{"formula": "hafnium diffusion along the Σ5 (210)[001] symmetric tilt grain boundary in fcc rhodium", "xc": "r²SCAN", "remark": "this method missed its lab check", "segregation energy from its most stable site in bulk Rh (negative if bound) [eV]": -0.45}